compound & space group & system & functional & remark & result \\
\hline
amorphous InGaZnO4 of low density (5.53 g/cm³) & - & In atom (bonded to 6 O; 3.81 Å from the defect) at an O vacancy holding one H (charge +1; as H on metal; the missing O was bonded to 4 In; nearest metals In at 2.2 Å, In at 2.3 Å, In at 2.5 Å, In at 2.5 Å and Ga at 3.5 Å) & LAK on r2SCAN geometries & such values missed their lab check, which had only other elements; a learned potential made the glass & nuclear quadrupole interaction constant C_Q(¹¹⁵In) 137 MHz \\
SiO2 & P3121 & α-quartz structure, in compression along [0001], other stresses relaxed & DFT (r2SCAN) & - & bond distance r_Si–O (bond stretched most by the load, compressive strain 10%) 1.608 Å; bond distance r_Si–O (bond stretched most by the load, compressive strain 12%) 1.608 Å \\